## PtCd (P4/mmm)
r2SCAN results
remark: not checked against measurements
share of the projected density of states at the Fermi level (Pt s orbitals): 13 %
share of the projected density of states at the Fermi level (Pt p orbitals): 12 %
share of the projected density of states at the Fermi level (Pt d orbitals): 45 %
share of the projected density of states at the Fermi level (Cd s orbitals): 15 %
share of the projected density of states at the Fermi level (Cd p orbitals): 12 %
share of the projected density of states at the Fermi level (Cd d orbitals): 2 %

## NbAu₂ intermetallic (P6/mmm, #191)
r2SCAN results
remark: not checked against measurements; the lattice has imaginary phonons at 295 K in one or more functionals
share of the projected density of states at the Fermi level (Nb s orbitals): 1 %
share of the projected density of states at the Fermi level (Nb p orbitals): 1 %
share of the projected density of states at the Fermi level (Nb d orbitals): 76 %
share of the projected density of states at the Fermi level (Au s orbitals): 1 %
share of the projected density of states at the Fermi level (Au p orbitals): 6 %
share of the projected density of states at the Fermi level (Au d orbitals): 14 %

## TiNi₂Cu intermetallic (Pmmn, #59), in the setting with a < b
r2SCAN results
remark: not checked against measurements
share of the projected density of states at the Fermi level (Ti s orbitals): 2 %
share of the projected density of states at the Fermi level (Ti p orbitals): 1 %
share of the projected density of states at the Fermi level (Ti d orbitals): 36 %
share of the projected density of states at the Fermi level (Ni s orbitals): 6 %
share of the projected density of states at the Fermi level (Ni p orbitals): 6 %
share of the projected density of states at the Fermi level (Ni d orbitals): 35 %

## LiIr intermetallic (P6̄m2, #187)
r2SCAN results
remark: not checked against measurements
share of the projected density of states at the Fermi level (Li s orbitals): 3 %
share of the projected density of states at the Fermi level (Li p orbitals): 1 %
share of the projected density of states at the Fermi level (Ir s orbitals): 2 %
share of the projected density of states at the Fermi level (Ir p orbitals): 3 %
share of the projected density of states at the Fermi level (Ir d orbitals): 90 %

## Zr₂Al intermetallic (I4/mcm, #140)
r2SCAN results
remark: not checked against measurements
share of the projected density of states at the Fermi level (Zr s orbitals): 5 %
share of the projected density of states at the Fermi level (Zr p orbitals): 3 %
share of the projected density of states at the Fermi level (Zr d orbitals): 73 %
share of the projected density of states at the Fermi level (Al s orbitals): 1 %
share of the projected density of states at the Fermi level (Al p orbitals): 17 %

## body-centered cubic Ta
r2SCAN results
remark: not checked against measurements
share of the projected density of states at the Fermi level (Ta s orbitals): 9 %
share of the projected density of states at the Fermi level (Ta p orbitals): 7 %
share of the projected density of states at the Fermi level (Ta d orbitals): 85 %

## Nb₂SnC MAX phase
r2SCAN results
remark: not checked against measurements
share of the projected density of states at the Fermi level (Nb s orbitals): 1 %
share of the projected density of states at the Fermi level (Nb p orbitals): 1 %
share of the projected density of states at the Fermi level (Nb d orbitals): 77 %
share of the projected density of states at the Fermi level (Sn s orbitals): 3 %
share of the projected density of states at the Fermi level (Sn p orbitals): 12 %
share of the projected density of states at the Fermi level (Sn d orbitals): 1 %

## hcp Re (P6₃/mmc, #194)
r2SCAN results
remark: not checked against measurements; the lattice has imaginary phonons at 295 K in one or more functionals
share of the projected density of states at the Fermi level (Re s orbitals): 5 %
share of the projected density of states at the Fermi level (Re p orbitals): 7 %
share of the projected density of states at the Fermi level (Re d orbitals): 88 %

## ZrSi2 (Cmcm)
r2SCAN results
remark: not checked against measurements
share of the projected density of states at the Fermi level (Zr s orbitals): 1 %
share of the projected density of states at the Fermi level (Zr p orbitals): 1 %
share of the projected density of states at the Fermi level (Zr d orbitals): 60 %
share of the projected density of states at the Fermi level (Si s orbitals): 5 %
share of the projected density of states at the Fermi level (Si p orbitals): 30 %
share of the projected density of states at the Fermi level (Si d orbitals): 4 %

## LuPt₂Si₂ (lutetium platinum silicide) (I4/mmm, #139)
r2SCAN results
remark: not checked against measurements; the lattice has imaginary phonons at 295 K in one or more functionals
share of the projected density of states at the Fermi level (Lu s orbitals): 2 %
share of the projected density of states at the Fermi level (Lu p orbitals): 1 %
share of the projected density of states at the Fermi level (Lu d orbitals): 24 %
share of the projected density of states at the Fermi level (Pt s orbitals): 3 %
share of the projected density of states at the Fermi level (Pt p orbitals): 2 %
share of the projected density of states at the Fermi level (Pt d orbitals): 39 %

## Au₂InGa₂ intermetallic (P6₃/mmc, #194)
r2SCAN results
remark: not checked against measurements
share of the projected density of states at the Fermi level (Ga p orbitals): 45 %

## CaCu₄In intermetallic (F4̄3m, #216)
r2SCAN results
remark: not checked against measurements
share of the projected density of states at the Fermi level (In s orbitals): 2 %
share of the projected density of states at the Fermi level (In p orbitals): 41 %

## Rh2P (Fm-3m)
r2SCAN results
remark: not checked against measurements
share of the projected density of states at the Fermi level (Rh s orbitals): 4 %
share of the projected density of states at the Fermi level (Rh p orbitals): 5 %
share of the projected density of states at the Fermi level (Rh d orbitals): 74 %
share of the projected density of states at the Fermi level (P s orbitals): 3 %
share of the projected density of states at the Fermi level (P p orbitals): 13 %
share of the projected density of states at the Fermi level (P d orbitals): 1 %

## B2 AuZn
r2SCAN results
remark: not checked against measurements; the lattice has imaginary phonons at 295 K in one or more functionals
share of the projected density of states at the Fermi level (Au s orbitals): 20 %
share of the projected density of states at the Fermi level (Au p orbitals): 22 %
share of the projected density of states at the Fermi level (Au d orbitals): 13 %
share of the projected density of states at the Fermi level (Zn s orbitals): 20 %
share of the projected density of states at the Fermi level (Zn p orbitals): 23 %
share of the projected density of states at the Fermi level (Zn d orbitals): 1 %

## Ir
r2SCAN results
remark: not checked against measurements
share of the projected density of states at the Fermi level (Ir s orbitals): 3 %
share of the projected density of states at the Fermi level (Ir p orbitals): 2 %
share of the projected density of states at the Fermi level (Ir d orbitals): 95 %

## B20 RhSi (P2₁3, #198)
r2SCAN results
remark: not checked against measurements
share of the projected density of states at the Fermi level (Si s orbitals): 3 %
share of the projected density of states at the Fermi level (Si p orbitals): 24 %
share of the projected density of states at the Fermi level (Si d orbitals): 1 %
share of the projected density of states at the Fermi level (Rh s orbitals): 4 %
share of the projected density of states at the Fermi level (Rh p orbitals): 2 %
share of the projected density of states at the Fermi level (Rh d orbitals): 66 %

## δ′-Al3Li (Pm-3m)
r2SCAN results
remark: not checked against measurements
share of the projected density of states at the Fermi level (Li s orbitals): 2 %
share of the projected density of states at the Fermi level (Li p orbitals): 2 %
share of the projected density of states at the Fermi level (Al s orbitals): 23 %
share of the projected density of states at the Fermi level (Al p orbitals): 70 %
share of the projected density of states at the Fermi level (Al d orbitals): 3 %

## Ca₂MgPd₂ intermetallic (Immm, #71)
r2SCAN results
remark: not checked against measurements
share of the projected density of states at the Fermi level (Pd p orbitals): 9 %
share of the projected density of states at the Fermi level (Pd d orbitals): 12 %

## Zr₄Al₃ intermetallic (P6/mmm, #191)
r2SCAN results
remark: not checked against measurements
share of the projected density of states at the Fermi level (Zr s orbitals): 4 %
share of the projected density of states at the Fermi level (Zr p orbitals): 3 %
share of the projected density of states at the Fermi level (Zr d orbitals): 77 %
share of the projected density of states at the Fermi level (Al s orbitals): 1 %
share of the projected density of states at the Fermi level (Al p orbitals): 14 %
share of the projected density of states at the Fermi level (Al d orbitals): 1 %

## ZrIr (Cmcm)
r2SCAN results
remark: not checked against measurements
share of the projected density of states at the Fermi level (Zr s orbitals): 9 %
share of the projected density of states at the Fermi level (Zr p orbitals): 5 %
share of the projected density of states at the Fermi level (Zr d orbitals): 40 %
share of the projected density of states at the Fermi level (Ir s orbitals): 6 %
share of the projected density of states at the Fermi level (Ir p orbitals): 9 %
share of the projected density of states at the Fermi level (Ir d orbitals): 30 %

## Ni₂ZnGe (nickel zinc germanide) (Fm3̄m, #225)
r2SCAN results
remark: not checked against measurements
share of the projected density of states at the Fermi level (Ni s orbitals): 5 %
share of the projected density of states at the Fermi level (Ni p orbitals): 4 %
share of the projected density of states at the Fermi level (Ni d orbitals): 61 %
share of the projected density of states at the Fermi level (Zn s orbitals): 2 %
share of the projected density of states at the Fermi level (Zn p orbitals): 2 %
share of the projected density of states at the Fermi level (Zn d orbitals): 1 %

## NiB (Cmcm)
r2SCAN results
remark: not checked against measurements
share of the projected density of states at the Fermi level (Ni s orbitals): 1 %
share of the projected density of states at the Fermi level (Ni p orbitals): 2 %
share of the projected density of states at the Fermi level (Ni d orbitals): 63 %
share of the projected density of states at the Fermi level (B s orbitals): 4 %
share of the projected density of states at the Fermi level (B p orbitals): 30 %

## HfCo₂Si₂ (hafnium cobalt silicide) (I4/mmm, #139)
r2SCAN results
remark: not checked against measurements
share of the projected density of states at the Fermi level (Si p orbitals): 11 %
share of the projected density of states at the Fermi level (Si d orbitals): 1 %

## B19 AuCd (Pmma)
r2SCAN results
remark: not checked against measurements
share of the projected density of states at the Fermi level (Au s orbitals): 24 %
share of the projected density of states at the Fermi level (Au p orbitals): 22 %
share of the projected density of states at the Fermi level (Au d orbitals): 11 %
share of the projected density of states at the Fermi level (Cd s orbitals): 21 %
share of the projected density of states at the Fermi level (Cd p orbitals): 21 %
share of the projected density of states at the Fermi level (Cd d orbitals): 1 %